Computed values

1. copper antimony ditelluride [Pnma, no. 62]: r²SCAN G-modulus 21 GPa, Young's modulus of elasticity 52 GPa
2. chalcopyrite BeGeN2, temperature: 300: Boltzmann equation in r2SCAN r2SCAN direction-averaged lattice thermal conductivity κL at 300 K 79.0 W/m·K, lattice thermal conductivity along the least conductive direction at 300 K (BTE, r2SCAN) 74.29 W/m·K, lattice thermal conductivity anisotropy ratio κ_max/κ_min at 300 K (BTE, r2SCAN) 1.19, average frequency-normalised phonon linewidth at 300 K (Boltzmann transport, r2SCAN) 0.22 %, ratio of coherence conductivity κc to total lattice thermal conductivity κL at 300 K (BTE with the r2SCAN functional) 0.39 %
3. SrCu2Ge2O7 [Pnma]: r2SCAN+U mass per unit volume 5.00 g/cm3
4. calcium monoaluminate [P2_1/m, no. 11]: r²SCAN E_form -3.3 eV/atom; vs experimental value: CaAl2O4 (P21/c): formation enthalpy -2321.3 kJ/mol, or -3.4369 eV/atom (298 K)